Computed values

Formula	Space group	Case	Theory	Remark	Result
reaction Ir(MeCp)* → Ir(cyclo[C(CH2)CHCHCHCH])* + H* on Ir(211)	-	-	harmonic transition-state theory on rev-vdW-DF2	this method missed its lab check on barriers; an adsorbate's ring lies on the surface, and has nearly left its metal	log10 of the backward rate constant in s⁻¹ (300 °C, per site at unit coverages) -0.1
gaseous Rh(MeCp)(C2H4)2	-	name: bis(ethylene)(methylcyclopentadienyl)rhodium	binary-encounter-Bethe (BEB) theory on G0W0 levels//ωB97X-D3(BJ)	not checked against measurements	peak total electron-impact ionization cross section 34.8 Å²; electron energy at the peak of the ionization cross section 71 eV
ordered Hf₀.₅Zr₀.₅O₂	Pc, No. 7	aluminum-titanium pair (Al_Hf–Ti_Hf), polar orthorhombic phase, Hf and Zr in alternate (001) planes, charge -2, spin 1/2, about C1 symmetry, nucleus: Zr with 7 O at 2.05 to 2.24 Å, 3.39 Å from the atom with the most spin	DD-PBE0 on HSE06 geometries	hardly checked against measurements for such a metal; the isotropic part is numerically unsure by about 3 MHz; the isotropic part lacks core polarization	isotropic ⁹¹Zr hyperfine coupling a -8.91 MHz
aqueous cleavage of the Si-O bond of Si(OSiH3)2(O⁻)-OSiH3 (a cluster model of SiO2 in an alkali) by F⁻	-	plus 3 explicit H2O, etchant conc. 1 M, proceeding associatively	ωB97M-V/SMD//B3LYP-D4	this method missed its lab check; the change with temperature is unreliable; a structure keeps a stray imaginary mode; continuum solvation is poor at so high a charge	Gibbs energy barrier at 80 °C (largest rise from the reactants or any minimum reached first) 87.6 kJ/mol; log10 of the Eyring rate per bond in s⁻¹ (80 °C, 1 mol/L of etchant) -0.1
HfO₂ (amorphous, 6.7 surface OH per nm²)	-	In atom (bonded to 3 Cl, and to 2 O of the surface) of intact adsorbed InCl3, at a coverage of 0.84/nm²	HSE06 ΔSCF on r2SCAN+rVV10 geometries	its lab check passed, but had no case like this; one small patch, and a learned potential made the glass; its calibration, in a metal, may not carry over	core-level In 3d5/2 binding energy (from the vacuum level of the adsorbate-free surface, calibrated to one measured line) 450.22 eV
gaseous W(CO)4(PMe3)⁻	-	doublet, anion of: tetracarbonyl(trimethylphosphine)tungsten	ωB97X-D3(BJ)	-	Hirshfeld charge on the W atom -0.10 e; least positive Hirshfeld charge on one carbonyl ligand -0.28 e; most positive Hirshfeld charge on one carbonyl ligand -0.21 e; Hirshfeld charge on the trimethylphosphine ligand 0.10 e; Hirshfeld spin population on the W atom 0.38; lowest Hirshfeld spin population on one carbonyl ligand -0.08
4H-silicon carbide	-	gallium-oxygen pair (Ga_Si–O_C), 4H polytype, charge 0, spin 1/2, on the hexagonal site of Si and the quasi-cubic site of C, about C1 symmetry, nucleus: Si with 4 C at 1.88 to 1.89 Å, 2.9 Å from the atom with the most spin	PBEsol on HSE06 geometries	the isotropic part lacks core polarization	isotropic ²⁹Si hyperfine coupling a -28.3 MHz; axial ²⁹Si hyperfine coupling b (A∥ = a + 2b) -0.85 MHz
amorphous ternary oxide containing gallium and zinc in a mole ratio of 1 to 2	-	O atom (bonded to 4 Zn at 1.94 to 2.08 Å), quenched structure 3, no defects	HSE06 on r2SCAN geometries	such values missed their lab check; a learned potential made the glass	quadrupole coupling C_Q of ¹⁷O 2.61 MHz
HF on Al/Ru-terminated RuAl(110)	-	-	optB88-vdW//rev-vdW-DF2	the same calculation in rev-vdW-DF2 missed its lab check on binding energies	harmonic free energy of adsorption at 10 Pa (200 °C) 0.65 eV; harmonic free energy of adsorption at 10 Pa (300 °C) 0.84 eV; harmonic free energy of adsorption at 10 Pa (400 °C) 1.03 eV
reaction Ta(NH3)Cp(CO)2* → TaCp(CO)2* + NH3* on N-terminated ε-TaN(10-11)	-	-	harmonic transition-state theory on r2SCAN+rVV10//rev-vdW-DF2	the same calculation in rev-vdW-DF2 missed its lab check on barriers; a bond is so stretched that an adsorbate may be little more than its pieces; a pose with a barely broken bond is lower; further bonds break past the saddle	log10 of the forward rate constant in s⁻¹ (200 °C) 7.7; log10 of the forward rate constant in s⁻¹ (300 °C) 8.7; log10 of the forward rate constant in s⁻¹ (400 °C) 9.5
reaction SiH3Cl* → SiH2Cl* + H* on Si-terminated PtSi(011) (axes b < a < c) precovered with 3.8 CH2CHCH2 per nm²	-	periodic surface cell of 1.58 square nanometres	optB88-vdW//rev-vdW-DF2	the same calculation in rev-vdW-DF2 missed its lab check on clean surfaces' barriers	activation barrier from the adsorbed reactant 0.70 eV; reverse activation barrier from the separately adsorbed products 1.37 eV; energy of the transition state relative to the gas-phase reactant 0.22 eV
AsH₃ on the clean wurtzite ZnO(10-10) surface	-	0.75 intact molecules per nm²	ωB97M-V//r2SCAN+rVV10	not checked against measurements	adsorption energy (negative if bound) -0.84 eV